Computed values

crystal  theory  first-neighbor distance to Cu at the foot of the step [Å]  Bader partial charge at the base of the step [e]  magnitude of the Hirshfeld-partitioned spin moment at the step foot [Bohr magnetons]
single Bi adatom at a close-packed step on the Cu(100) surface  r2SCAN+rVV10  2.67  0.07  0.00